{"compound": "clean P-terminated Si(001)-(2×1)", "system": "neutral Te atom on Si's site, in-plane supercell area 2.36 nm²", "method": "rev-vdW-DF2//r2SCAN+rVV10", "remark": "r2SCAN+rVV10 missed its lab check; includes a rearrangement of the surface", "segregation energy from the ninth atomic layer to the fourth atomic layer (between the dimer rows) (negative if favourable) [eV]": -0.33}